First-principles data

perovskite modification of PbZrO$_{3}$, sp. gr. R3c, zero applied stress, pseudo-cubic basis with c ≥ b ≥ a
functional: PBEsol on r2SCAN+rVV10 geometries
remark: not checked against measurements
mean Pb Born charge Z* parallel to a: 3.48 e
average Z*$_{bb}$(Pb): 3.48 e
avg. Pb Born effective charge (BEC, cc component): 3.47 e
mean Zr Born charge Z* parallel to a: 5.80 e
average Z*$_{bb}$(Zr): 5.80 e
avg. Zr Born effective charge (BEC, cc component): 5.80 e